{"compound": "cassiterite (SnO₂)", "system": "defect pair of a substitutional Nb impurity at the Sn site and a substitutional Zn impurity at the Sn site, q = +1, S = 1, approximate C1 symmetry", "method": "r²SCAN on HSE06 geometries", "integrated spin density summed over all Nb sites [electrons]": 0.00, "integrated spin density summed over all O sites [electrons]": 2.04, "integrated spin density summed over all Sn sites [electrons]": -0.04, "integrated spin density summed over all Zn sites [electrons]": 0.01}